First-principles data

Task: estimate the r2SCAN+rVV10 result for a Janus monolayer of NbOFCl (NbOI₂-type) with F facing up and Cl facing down (relaxed from a polar initial structure) (remark: not checked against measurements; another form is lower than the polar one).
Answer: thickness measured from the bottom atomic plane to the top atomic plane 3.50 Å, in-plane component of the 2D polarization 115 pC/m, V(top vacuum) − V(bottom vacuum) -0.976 V and effective charge per metal atom averaged over the polar displacement 10.0 e